First-principles data

We ran r2SCAN+U+rVV10 on Ti3Co3Li4Sb2O16 (space group Cm, no. 8) and found that its total magnetic moment per atom is 0.00 μB per atom.
When Hf2Ba3O7 (space group I4/mmm, no. 139) is calculated with r²SCAN (remark: with a line 76% as strong at 131 cm⁻¹), the dominant Raman peak position (120–400 cm⁻¹ window) is 202 cm-1.
When Al5AgS8 (space group P-4, no. 81) is calculated with r²SCAN, the heat of formation is -1.12 eV per atom.
When AlN (space group F-43m, no. 216) is calculated with r²SCAN, the total magnetic moment per atom is 0.00 μB per atom.
When CdCuAgSiTe4 (space group I-4, no. 82) is calculated with r²SCAN, the max. principal κL (300 K, BTE, r2SCAN) is 2.21 W m⁻¹ K⁻¹.
We ran r2SCAN+rVV10 on the (001) facet of Al5Ni2Hf (space group I4/mmm, no. 139) (no spin) and found that its surface formation energy is 2.26 J/m^2.
When Ga3FeCs4S8 (space group P1, no. 1) is calculated with r²SCAN, the D_calc is 3.48 g/cc, the energy above the convex hull of competing phases is 33 meV per atom and the atomization energy per atom is 3.65 eV per atom.
We ran r2SCANh on Be2CuCa2P3 (space group P63/mmc, no. 194) and found that its heat of formation is -0.90 eV per atom.